Q: What does r2SCAN give for Zr2Mn4Ga3C3 (C2/c)?
A: The average Bader charge of Zr is 1.69 e, the average Bader charge of Mn is 0.74 e, the average Bader charge of Ga is -0.52 e and the average Bader charge of C is -1.59 e.

Q: What does r2SCAN give for La2Ag2GeSi (P-6m2)?
A: The average Bader charge of La is 1.59 e, the average Bader charge of Ag is -0.60 e, the average Bader charge of Ge is -1.02 e and the average Bader charge of Si is -0.98 e.

Q: What does r2SCAN+rVV10 give for Sr6PdBi2 (P-62m)?
A: The average Bader charge of Sr is 1.21 e, the average Bader charge of Pd is -2.93 e and the average Bader charge of Bi is -2.15 e.

Q: What does r2SCAN give for LaAu4Al (Cmmm)?
A: The average Bader charge of La is 1.72 e, the average Bader charge of Au is -0.87 e and the average Bader charge of Al is 1.75 e.

Q: What does r2SCAN give for La2AuZn2 (C2/m)?
A: The average Bader charge of La is 1.32 e, the average Bader charge of Au is -1.38 e and the average Bader charge of Zn is -0.63 e.

Task: estimate the r2SCAN result for TaPd15Sn4 (P4/mmm).
Answer: average Bader charge of Ta 1.65 e, average Bader charge of Pd -0.33 e and average Bader charge of Sn 0.84 e

Q: What does r2SCAN+rVV10 give for Ba3V2S8 (R-3m)?
A: The average Bader charge of Ba is 1.54 e, the average Bader charge of V is 1.62 e and the average Bader charge of S is -0.98 e.

Q: What does r2SCAN give for Cu3Zn2Al (Cmmm)?
A: The average Bader charge of Cu is -0.60 e, the average Bader charge of Zn is 0.15 e and the average Bader charge of Al is 1.51 e.

Q: What does r2SCAN give for orthorhombic La2Ti2O7 (Cmc21)?
A: The average Bader charge of La is 2.20 e, the average Bader charge of Ti is 2.30 e and the average Bader charge of O is -1.29 e.

Task: estimate the r2SCAN result for Nb2V3Ge (P63/mmc).
Answer: average Bader charge of Nb 0.50 e, average Bader charge of V 0.10 e and average Bader charge of Ge -1.31 e

Task: estimate the r2SCAN+rVV10 result for CrH16C8O2Br2 (P-1).
Answer: average Bader charge of Cr 1.38 e, average Bader charge of H 0.04 e, average Bader charge of C 0.21 e, average Bader charge of O -1.13 e and average Bader charge of Br -0.69 e

Q: What does r2SCAN give for La4NS3Cl3 (P63mc)?
A: The average Bader charge of La is 1.97 e, the average Bader charge of N is -1.67 e, the average Bader charge of S is -1.29 e and the average Bader charge of Cl is -0.79 e.